Calculated properties

A neutral Y vacancy in YCuSi (P63/mmc) (24-atom cell) was studied in r²SCAN, where its electronic density of states near the Fermi level (within about 0.4 eV) equals 0.438 states/eV per atom.
a CuGe2Mg3Y3(10-10) slab (P-62m, No. 189) (12.4 Å thick film) was studied in r²SCAN, where its electronic density of states near the Fermi level (within about 0.2 eV) equals 0.454 states/eV per atom.
The (0001) surface of La2Pd6B (R-3m) (5.1 Å film) was studied in HSEsol, where its calculated bandgap energy equals 0.0 eV.
Within HSE06, C3N3Ti5V (Pm, No. 6) is found to have an electronic density of states near the Fermi level (within about 0.4 eV) of 0.293 states/eV per atom.
Within r²SCAN, an AsAuTe(001) slab (C2/m, No. 12) (13.1 Å thick film) is found to have a work function Φ of 4.6 eV.
The (001) surface of RhNi5Cu6 (P2/m) (18.4 Å film) was studied in HSE06 (remark: doubtful: it includes the strain energy of another functional's geometry), where its γ_surf equals 0.8 J/m^2.
A two-dimensional (2D) nanosheet of ordered GeS1.5Te0.25Se0.25 was studied in r²SCAN+rVV10, where its electronic density of states near the Fermi level (within about 0.4 eV) equals 0.161 states/eV per atom.
Cl6Na2Pd (R-3, No. 148) was studied in HSE06+D3, where its calculated bandgap energy equals 2.8 eV.